{"compound": "the gas-phase dissociative ionization e⁻ + Si(nPr)Cl → Si(nPr)⁺ + Cl + 2 e⁻", "method": "ωB97M-V//ωB97X-D3(BJ)", "remark": "not checked against measurements", "thermochemical threshold at 0 K [eV]": 11.07}
{"compound": "gas-phase dissociative ionization e⁻ + ZnH(OMe) → ZnH + OCH3⁺ (rearranged) + 2 e⁻", "method": "PBE0-D3(BJ)//ωB97X-D3(BJ)", "remark": "not checked against measurements", "thermochemical threshold at 0 K [eV]": 10.83}
{"compound": "F atom elimination from SiHF2 upon gas-phase electron capture to leave the SiHF⁻ anion", "method": "B2GP-PLYP-D3(BJ)//ωB97X-D3(BJ)", "remark": "not checked against measurements", "thermochemical threshold at 0 K [eV]": 4.56}
{"compound": "H atom elimination from InH2F upon gas-phase electron capture to leave the InHF⁻ anion", "method": "ωB97M-V//ωB97X-D3(BJ)", "remark": "not checked against measurements", "thermochemical threshold at 0 K [eV]": 0.97}
{"compound": "gas-phase dissociative ionization e⁻ + GaMe2(OEt) → GaMe(OEt) + CH3⁺ + 2 e⁻", "method": "PBE0-D3(BJ)//ωB97X-D3(BJ)", "remark": "not checked against measurements", "thermochemical threshold at 0 K [eV]": 13.08}
{"compound": "gas-phase dissociative ionization e⁻ + Nb(NtBu)Br → Nb(NtBu) + Br⁺ + 2 e⁻", "method": "r²SCAN-D4//ωB97X-D3(BJ)", "remark": "not checked against measurements", "thermochemical threshold at 0 K [eV]": 15.94}
{"compound": "GaBr(g) + e⁻ → Ga(g) + Br⁻(g)", "method": "CCSD(T)//ωB97X-D3(BJ)", "remark": "not checked against measurements", "thermochemical threshold at 0 K [eV]": 0.85}
{"compound": "gas-phase dissociative electron attachment e⁻ + InH2(SMe) → InH(SMe) + H⁻", "method": "r²SCAN-D4//ωB97X-D3(BJ)", "remark": "not checked against measurements", "thermochemical threshold at 0 K [eV]": 2.18}
{"compound": "Br atom elimination from MgClBr upon gas-phase electron capture to leave the MgCl⁻ anion", "method": "PBE0-D3(BJ)//ωB97X-D3(BJ)", "remark": "not checked against measurements", "thermochemical threshold at 0 K [eV]": 2.50}
{"compound": "the gas-phase ion-pair formation e⁻ + InMe2(NiPr2) → InMe2⁻ + NiPr2⁺ (rearranged) + e⁻", "method": "r²SCAN-D4//ωB97X-D3(BJ)", "remark": "not checked against measurements", "thermochemical threshold at 0 K [eV]": 6.47}
{"compound": "the gas-phase dissociative ionization e⁻ + PO2Br → PO2 + Br⁺ + 2 e⁻", "method": "ωB97M-V//ωB97X-D3(BJ)", "remark": "not checked against measurements", "thermochemical threshold at 0 K [eV]": 14.47}
{"compound": "the gas-phase dissociative ionization e⁻ + ZrCl → Zr + Cl⁺ + 2 e⁻", "method": "r²SCAN-D4//ωB97X-D3(BJ)", "remark": "not checked against measurements; a ground state's spin is unsure; an atom's spin-orbit lowering may be too small", "thermochemical threshold at 0 K [eV]": 18.11}
{"compound": "gas-phase dissociative ionization e⁻ + ZnCl(OtBu) → ZnCl + OtBu⁺ (rearranged) + 2 e⁻", "method": "ωB97M-V//ωB97X-D3(BJ)", "remark": "not checked against measurements", "thermochemical threshold at 0 K [eV]": 9.44}
{"compound": "gas-phase dissociative electron attachment e⁻ + RuCpCl → RuCp⁻ + Cl", "method": "ωB97M-V//ωB97X-D3(BJ)", "remark": "not checked against measurements; a ground state's spin is unsure", "thermochemical threshold at 0 K [eV]": 4.37}
{"compound": "gas-phase dissociative ionization e⁻ + GeHMeCl → GeMeCl + H⁺ + 2 e⁻", "method": "r²SCAN-D4//ωB97X-D3(BJ)", "remark": "not checked against measurements", "thermochemical threshold at 0 K [eV]": 15.57}
{"compound": "gas-phase dissociative electron attachment e⁻ + InMe2(NMe2) → InMe2⁻ + NMe2", "method": "CCSD(T)//ωB97X-D3(BJ)", "remark": "not checked against measurements", "thermochemical threshold at 0 K [eV]": 1.48}